Computed values

Pb$_2$SeTe (R$\bar{3}$m), (11$\bar{2}$0) face, 6.8 Å film by PET-MAD-S 1.6 (machine-learned potential) -> E$_{surf}$ 0.53 J/m^2
Li$_2$HOI (Pnma), (001) face, 6.6 Å film by GGA-PBE -> E$_{surf}$ 0.17 J/m^2
LuGaO$_3$ (R3c), (11$\bar{2}$0) face, 8.1 Å film by MACE-MPA-0+D3(BJ) (machine-learned potential) -> E$_{surf}$ 1.50 J/m^2
T′-La$_2$CuO$_4$ (I4/mmm), (100) face, 8.0 Å film by GGA-PBE -> E$_{surf}$ 0.92 J/m^2